Formula & Symmetry & Method & Result \\
\hline
Li6FeN4 & P42/nmc & r2SCAN & effective mass of electrons in the (001) plane 1.1 mₑ; m$_{e}$*[001] 4.4 mₑ \\
Sr$_{2}$NiAuN & P4/mmm, No. 123 & r2SCAN & mean Bader charge on strontium atoms 1.37 e; mean Bader charge on nickel atoms 0.01 e; mean Bader charge on gold atoms -1.26 e; mean Bader charge on nitrogen atoms -1.49 e \\
Mn$_{3}$Pd$_{12}$Si & P4/mmm, No. 123 & r2SCAN & worst-axis resistivity scaling figure of merit ρ$_{0}$ × λ 12.6 ×10⁻¹⁶ Ω m²; current spin polarization 14 % \\
Ti3Pt4Sb4 & I-42m & r2SCAN & closest Ti–Pt contact distance 2.59 angstrom; closest Pt–Sb contact distance 2.64 angstrom \\
Sc3Cu4Ga7 & C2/m & r2SCAN & elastic constant C$_{11}$ 188 GPa; elastic constant C$_{12}$ 67.9 GPa; elastic constant C$_{13}$ 45.0 GPa; elastic constant C$_{22}$ 193 GPa; elastic constant C$_{23}$ 81.7 GPa; elastic constant C$_{33}$ 192 GPa \\
MgCu$_{5}$ & Cmmm, No. 65 & r2SCAN & ε′(633 nm) -12; imaginary part of the dielectric constant at a wavelength of 633 nm 4.5 \\
CuNi$_{2}$AsO$_{6}$ & P1, No. 1 & r²SCAN+U & average volume of copper atoms by Bader partitioning 9.0 Å³; average volume of nickel atoms by Bader partitioning 8.1 Å³; average volume of arsenic atoms by Bader partitioning 6.0 Å³; average volume of oxygen atoms by Bader partitioning 10.8 Å³ \\
C$_{20}$H$_{23}$N$_{3}$O$_{7}$ & P1, No. 1 & r²SCAN+rVV10 & average volume per atom 8.7 Å^3/atom \\